[harmonic transition-state theory on RPBE//rev-vdW-DF2] SiHI3(a) → SiHI2(a) + I(a) on CoSi(100)-Co/Si (remark: an adsorbate has partly split; the barrier may be too low, as DFT didn't follow the whole path; it probably has a faster way to split): log10 of the forward rate constant in s⁻¹ at 200 °C = 10.4, log10 of the forward rate constant in s⁻¹ at 300 °C = 10.8, log10 of the forward rate constant in s⁻¹ at 400 °C = 11.0
[harmonic transition-state theory on rev-vdW-DF2] dissociation of adsorbed CH3CCH into adsorbed CH3CC and H on Al/Ni-terminated NiAl(110) with 12.8 preadsorbed Al atoms per nm², periodic surface cell of 0.94 square nanometres (remark: this method missed its lab check on clean surfaces' barriers): log10 of the forward rate constant in s⁻¹ at 200 °C = -5.7, log10 of the forward rate constant in s⁻¹ at 300 °C = -2.4, log10 of the forward rate constant in s⁻¹ at 400 °C = -0.2, log10 of the reverse rate constant in s⁻¹ at 300 °C, per site at unit coverages = 3.5, log10 of the fraction of gas-phase collisions with the surface that lead to reaction at 300 °C = -3.7